DFT results

| compound | symmetry | method | ε″ (interband, 0.5 eV) | ε″ (interband, 0.75 eV) | ε″ (interband, 1 eV) | ε″ (interband, 1.25 eV) | ε″ (interband, 1.5 eV) | ε″ (interband, 2 eV) |
|---|---|---|---|---|---|---|---|---|
| Ta2V3Ga | R-3m | r2SCAN | 132 | 66 | 40 | 31 | 29 | 28 |
| InAg<sub>5</sub>Ca | I-4m2, no. 119 | r2SCAN | 104 | 58 | 40 | 38 | 19 | 7.6 |